Computed values

Within PET-OMat-S+D3(BJ) (machine-learned potential), Sb substituting for P (site 1 of 6) in Ga7P6As (Cm) (1 in 12) is found to have a substitutional energy of 1.00 eV.
Gold incorporated on the lithium sublattice (Au<sub>Li</sub>) in ferroelectric LiNbO<sub>3</sub> (#161) (on 1 of 8 sublattice sites) was studied in rVV10 (remark: doubtful: it includes the strain energy of another functional's geometry), where its substitutional energy equals 5.62 eV.
Platinum incorporated on the cobalt sublattice (Pt<sub>Co</sub>) in Co<sub>2</sub>HfSi<sub>2</sub> (#139) (on 1 of 10 sublattice sites) was studied in LDA (remark: doubtful: it includes the strain energy of another functional's geometry), where its substitutional energy equals 0.18 eV.
Magnesium incorporated on the calcium sublattice (Mg<sub>Ca</sub>) in CaRhGe<sub>3</sub> (#107) (on 1 of 5 sublattice sites) was studied in GGA-PBEsol, where its substitutional energy equals 2.05 eV.
Scandium incorporated on the yttrium sublattice (Sc<sub>Y</sub>) in BaY<sub>2</sub>S<sub>3</sub> (#164) (on 1 of 8 sublattice sites) was studied in GGA-PBEsol, where its substitutional energy equals 0.54 eV.
Within r²SCAN, ruthenium incorporated on the iron sublattice (Ru<sub>Fe</sub>) in FeAl<sub>2</sub> (#123) (on 1 of 8 sublattice sites) (remark: doubtful) is found to have a substitutional energy of -1.00 eV.
Mn substituting for Cu in stannite Cu2CdSiTe4 (I-42m) (1 in 8) was studied in r²SCAN, where its substitutional energy equals 0.24 eV.
Within rVV10, antimony incorporated on the titanium sublattice (Sb<sub>Ti</sub>) in ZrTiSe<sub>4</sub> (#10) (on 1 of 4 sublattice sites) is found to have a substitutional energy of 2.92 eV.
Cobalt incorporated on the tin sublattice (Co<sub>Sn</sub>) in NaCl-type SnTe (on 1 of 16 sublattice sites) was studied in GGA-PBEsol, where its substitutional energy equals 2.07 eV.
Within GGA-PBEsol, platinum incorporated on the copper sublattice (Pt<sub>Cu</sub>) in cuprite (Cu<sub>2</sub>O) (on 1 of 16 sublattice sites) is found to have a substitutional energy of 0.88 eV.
Within r²SCAN, oxygen incorporated on the nitrogen sublattice (O<sub>N</sub>) (site 2 of 8) in Zn<sub>3</sub>In<sub>2</sub>Ge<sub>3</sub>N<sub>8</sub> (#6) (on 1 of 16 sublattice sites) is found to have a substitutional energy of -0.93 eV.
Within r²SCAN, lead incorporated on the silver sublattice (Pb<sub>Ag</sub>) in AgNO<sub>3</sub> (#18) (on 1 of 8 sublattice sites) is found to have a substitutional energy of -0.33 eV.
Calcium incorporated on the tungsten sublattice (Ca<sub>W</sub>) in 2H-WTe<sub>2</sub> (on 1 of 8 sublattice sites) was studied in SevenNet-0 (machine-learned potential) (remark: doubtful: it includes the strain energy of another functional's geometry), where its substitutional energy equals -1.58 eV.
Silver incorporated on the palladium sublattice (Ag<sub>Pd</sub>) in Pd<sub>2</sub>In<sub>3</sub> (#164) (on 1 of 12 sublattice sites) was studied in SevenNet-0 (machine-learned potential), where its substitutional energy equals 1.10 eV.
Within TPSS, niobium incorporated on the tantalum sublattice (Nb<sub>Ta</sub>) in SrTa<sub>2</sub>O<sub>6</sub> (#123) (on 1 of 8 sublattice sites) (remark: doubtful: it includes the strain energy of another functional's geometry) is found to have a substitutional energy of 1.35 eV.
Within HSE, aluminum incorporated on the nickel sublattice (Al<sub>Ni</sub>) (site 1 of 3) in Ni<sub>3</sub>Bi<sub>2</sub>Se<sub>2</sub> (#12) (on 1 of 12 sublattice sites) is found to have a substitutional energy of 0.75 eV.
Within GGA-PBEsol, aluminum incorporated on the indium sublattice (Al<sub>In</sub>) in HfRuRhIn (#216) (on 1 of 8 sublattice sites) is found to have a substitutional energy of -1.06 eV.
Oxygen incorporated on the carbon sublattice (O<sub>C</sub>) (next to 4 Hf and 2 Zr) in HfZr<sub>2</sub>C<sub>3</sub> (#139) (on 1 of 15 sublattice sites) was studied in r²SCAN+D3(BJ)-ATM, where its substitutional energy equals -4.39 eV.
Phosphorus incorporated on the carbon sublattice (P<sub>C</sub>) in LaCO (#12) (on 1 of 8 sublattice sites) was studied in HSE, where its substitutional energy equals 1.37 eV.
Nitrogen incorporated on the carbon sublattice (N<sub>C</sub>) (next to 4 W) in W<sub>2</sub>TiSiC<sub>4</sub> (#156) (on 1 of 16 sublattice sites) was studied in PET-MAD-S 1.6 (machine-learned potential), where its substitutional energy equals -0.87 eV.
B substituting for Zn in BeZnTe2 (I-42d) (1 in 8) was studied in r²SCAN+D4, where its substitutional energy equals 3.72 eV.
Within SevenNet-l3i5 (machine-learned potential), In substituting for Zn in Ba3Pd4Zn4 (I-42m) (1 in 12) is found to have a substitutional energy of -0.07 eV.
Within HSE, germanium incorporated on the tantalum sublattice (Ge<sub>Ta</sub>) in M-type YTaO<sub>4</sub> (on 1 of 4 sublattice sites) (remark: doubtful: it includes the strain energy of another functional's geometry) is found to have a substitutional energy of 7.33 eV.
Cl substituting for F (3-fold site) in LiSr3Be3B3O9F4 (R3m) (1 in 8) was studied in GGA-PBEsol, where its substitutional energy equals 4.17 eV.